First-principles data

| compound | space group | case | method | remark | top optical phonon [cm⁻¹] |
|---|---|---|---|---|---|
| BaYF5 | P4/mmm | -0.75% biaxial strain in the (001) plane | DFT (PBEsol) | without LO-TO splitting | 430 |